First-principles data

Tl<sub>2</sub>NiMnCl<sub>6</sub> (P4/mmm) by r2SCAN+U+rVV10 → theoretical smallest valence-to-conduction band separation at the same k-point 2.96 eV